Simulation summary

r2SCAN run on YbPtGe in Pnma finished: reflectance at a wavelength of 450 nm = 39 %, reflectance at a wavelength of 550 nm = 46 %, reflectance at a wavelength of 633 nm = 47 %, reflectance at a wavelength of 650 nm = 48 %
r2SCAN run on NiCaSi2 in R-3m finished: reflectance at a wavelength of 450 nm = 35 %, reflectance at a wavelength of 550 nm = 37 %, reflectance at a wavelength of 633 nm = 39 %, reflectance at a wavelength of 650 nm = 40 %
r2SCAN run on Zr4C2BiAs in P-6m2 finished: reflectance at a wavelength of 450 nm = 38 %, reflectance at a wavelength of 550 nm = 54 %, reflectance at a wavelength of 633 nm = 56 %, reflectance at a wavelength of 650 nm = 56 %
r2SCAN run on SnPd14Sb in P4/mmm finished: reflectance at a wavelength of 450 nm = 58 %, reflectance at a wavelength of 550 nm = 60 %, reflectance at a wavelength of 633 nm = 64 %, reflectance at a wavelength of 650 nm = 65 %
r2SCAN run on In3La2Sr in P4/mmm finished: reflectance at a wavelength of 450 nm = 59 %, reflectance at a wavelength of 550 nm = 63 %, reflectance at a wavelength of 633 nm = 62 %, reflectance at a wavelength of 650 nm = 62 %
r2SCAN run on Ca2PdZn4Ge3 in P-4m2 finished: reflectance at a wavelength of 450 nm = 53 %, reflectance at a wavelength of 550 nm = 49 %, reflectance at a wavelength of 633 nm = 46 %, reflectance at a wavelength of 650 nm = 45 %
r2SCAN run on Al2ZnV in I-4m2 finished: reflectance at a wavelength of 450 nm = 47 %, reflectance at a wavelength of 550 nm = 48 %, reflectance at a wavelength of 633 nm = 48 %, reflectance at a wavelength of 650 nm = 47 %
r2SCAN run on RhV3Ta2 in P63/mmc finished: reflectance at a wavelength of 450 nm = 61 %, reflectance at a wavelength of 550 nm = 61 %, reflectance at a wavelength of 633 nm = 60 %, reflectance at a wavelength of 650 nm = 60 %
r2SCAN run on AgPd2Mg8 in C2/m finished: reflectance at a wavelength of 450 nm = 74 %, reflectance at a wavelength of 550 nm = 74 %, reflectance at a wavelength of 633 nm = 68 %, reflectance at a wavelength of 650 nm = 67 %
r2SCAN+rVV10 run on Au2PdSb6 in P-31m finished: reflectance at a wavelength of 450 nm = 69 %, reflectance at a wavelength of 550 nm = 71 %, reflectance at a wavelength of 633 nm = 68 %, reflectance at a wavelength of 650 nm = 68 %
r2SCAN run on Al5La in P6/mmm finished: reflectance at a wavelength of 450 nm = 69 %, reflectance at a wavelength of 550 nm = 69 %, reflectance at a wavelength of 633 nm = 69 %, reflectance at a wavelength of 650 nm = 70 %
r2SCAN run on SrSc4Pt5 in P4/mmm finished: reflectance at a wavelength of 450 nm = 33 %, reflectance at a wavelength of 550 nm = 52 %, reflectance at a wavelength of 633 nm = 65 %, reflectance at a wavelength of 650 nm = 67 %